DFT results

Q: What does LDA give for a (110)-oriented AuPdSn surface in I4mm, #107 (d_slab = 10.0 Å)?
A: The WF is 4.93 eV.

Task: estimate the PBEsol result for Pb4Cd2TeSe5 in C2.
Answer: ΔH_mix relative to Pb₂CdSe₃ (Immm) and Pb₂CdTe₃ (Immm) 7.158 meV atom⁻¹

Q: What does r2SCAN+D3(BJ) give for the neutral Hf vacancy (site 2 of 4) in Hf₄S₉SeZr in P3m1, #156 (60-atom supercell, elemental reference states) (remark: doubtful: the cell, or its vacuum, may be too small for this result)?
A: The energy of formation is 6.90 eV.

Task: estimate the r2SCAN result for a (001)-oriented Mo₂Ta₅ surface in I4/mmm, #139 (d_slab = 11.4 Å).
Answer: nearest-neighbor distance averaged over all atoms 2.788 Å, film thickness (nucleus to nucleus) 9.623 Å and minimum atomic pair distance r_min 2.775 Å

Task: estimate the HSE06 result for the (100) surface of IrPt8 in I4/mmm (8.3 Å film).
Answer: theoretical E_gap 0.00 eV

Task: estimate the SevenNet-l3i5 (machine-learned potential) result for CoFe₃Mn₃Pt in P4mm, #99.
Answer: atomic volume 12.0 A^3/atom

Q: What does RS-DDH give for a neutral Y-on-Sc antisite defect (site 1 of 3) in InN₆Sc₃Y₂ in C2, #5 (periodic cell with 36 atoms)?
A: The theoretical largest spacing between adjacent energy levels near the Fermi level is 1.606 eV and the theoretical gap between the highest occupied and lowest unoccupied levels is 1.606 eV.

Q: What does PBEsol give for Ag substituting for Cd in CdZnSi2As4 in I-4 (1 in 5)?
A: The theoretical largest spacing between adjacent energy levels near the Fermi level is 0.737 eV and the theoretical gap between the highest occupied and lowest unoccupied levels is 0.000 eV.

Q: What does HSE06 give for AsIn₆P₅ in C2, #5?
A: The formation energy from the elements is -0.34 eV/atom.

Q: What does r2SCAN+SOC give for a neutral Sc-on-Rh antisite defect (4-fold site) in B₂CuRh₅Sc₂ in P4/mbm, #127 (periodic cell with 40 atoms)?
A: The DOS near E_F (about ±0.4 eV) is 0.441 states/eV per atom.

Task: estimate the HSE06 result for Li at the Zn position in N₄Ta₂Zn in I4₁/amd, #141 (site fraction 1/4) (remark: doubtful: it includes the strain energy of another functional's geometry).
Answer: substitution energy E_sub 1.04 eV

Q: What does BEEF-vdW give for a (110)-oriented MoNi₂Zn surface in P4/mmm, #123 (d_slab = 9.3 Å) (remark: doubtful: it includes the strain energy of another functional's geometry)?
A: The surface energy per unit area is 2.13 J/m^2.

Q: What does optB88-vdW give for a (100)-oriented C₃Si₂W surface in Imm2, #44 (d_slab = 7.6 Å) (remark: doubtful: it includes the strain energy of another functional's geometry)?
A: The surface energy per unit area is 2.08 J/m^2.

Q: What does optB88-vdW give for Mo8Co5Ir3 in Fmm2 (remark: doubtful: it includes the strain energy of another functional's geometry)?
A: The ΔH_mix relative to MoIr (Pmma) and MoCo (Pmma) is 10.62 meV atom⁻¹.

Q: What does PBEsol give for Bi at the Si position in β-K2SO4-type dibarium silicate (site fraction 1/4)?
A: The substitution energy E_sub is 8.20 eV.

Task: estimate the HSE06 result for Sr2OTe in Cmcm.
Answer: theoretical minimum direct band gap 2.292 eV

Task: estimate the PBEsol result for a film with its surfaces parallel to the (101) planes of ordered Ta₂Ge₀.₅Si₀.₅ (thickness ≈ 8 Å).
Answer: DOS near E_F (about ±0.2 eV) 0.821 states/eV per atom

Q: What does LDA give for a neutral Si-on-Cu antisite defect (next to 2 Cu and 1 Si) in Ca₃Cu₄Si₂ in C2/m, #12 (27-atom supercell, elemental reference states) (remark: doubtful: it includes the strain energy of another functional's geometry)?
A: The energy of formation is -1.22 eV.

Task: estimate the PBEsol result for a (100)-oriented AgScSe₂ surface in P2₁2₁2₁, #19 (d_slab = 7.9 Å).
Answer: surface energy per unit area 0.39 J/m^2

Q: What does LDA (VWN) give for Ta at the Sr position in tetragonal perovskite strontium hafnium oxide (site fraction 1/8)?
A: The theoretical largest spacing between adjacent energy levels near the Fermi level is 3.120 eV and the theoretical gap between the highest occupied and lowest unoccupied levels is 0.342 eV.
When undoped SrHfO3 (cubic perovskite, Pm-3m) is measured, the band gap is 6.1 eV.

Q: What does r2SCAN give for neutral interstitial Se in PSeYZr in R3m, #160 (periodic cell with 28 atoms)?
A: The DOS near E_F (about ±0.4 eV) is 0.336 states/eV per atom.

Q: What does SevenNet-l3i5 (machine-learned potential) give for a (101)-oriented B₂CoCr₂ surface in P4/mbm, #127 (d_slab = 6.5 Å)?
A: The surface energy per unit area is 3.88 J/m^2.

Task: estimate the LDA result for a (100)-oriented AsBaGaRh₂ surface in I4mm, #107 (d_slab = 6.3 Å).
Answer: DOS near E_F (about ±0.2 eV) 0.677 states/eV per atom

Task: estimate the HSEsol+SOC result for a (112̄0)-oriented BaGeRhSr surface in R3m, #160 (d_slab = 6.5 Å).
Answer: DOS near E_F (about ±0.2 eV) 0.602 states/eV per atom

Task: estimate the HSE06 result for a (100)-oriented Sc₂SnZn₂ surface in P4/mbm, #127 (d_slab = 13.6 Å).
Answer: DOS near E_F (about ±0.2 eV) 0.493 states/eV per atom

Task: estimate the PBEsol result for Cs6TaNbPo8 in P-43m.
Answer: formation energy from the elements -0.53 eV/atom

Task: estimate the PBEsol result for Rh₂YZn₄ in P4₂/mnm, #136.
Answer: DOS near E_F (about ±0.4 eV) 0.436 states/eV per atom

Q: What does r2SCAN+rVV10 give for a neutral Hf-on-Pt antisite defect in HfPt₂Se₈Sn in C2/m, #12 (periodic cell with 24 atoms)?
A: The DOS near E_F (about ±0.4 eV) is 0.177 states/eV per atom.

Task: estimate the r2SCAN+SOC result for the (100) surface of TaV5C4 in C2/m (18.4 Å film).
Answer: DOS near E_F (about ±0.2 eV) 0.702 states/eV per atom

Q: What does PBEsol give for Pt₅Ta₃ in Cmmm, #65?
A: The DOS near E_F (about ±0.4 eV) is 0.660 states/eV per atom.

Task: estimate the PBEsol result for Cl at the C position in niobium gallium carbide MAX phase in P6₃/mmc, #194 (site fraction 1/8).
Answer: DOS near E_F (about ±0.4 eV) 0.458 states/eV per atom

Q: What does r2SCAN+SOC give for Si at the Sn position in CCaLa₂Sn in P2/m, #10 (site fraction 1/6) (remark: doubtful: it includes the strain energy of another functional's geometry)?
A: The substitution energy E_sub is 1.16 eV.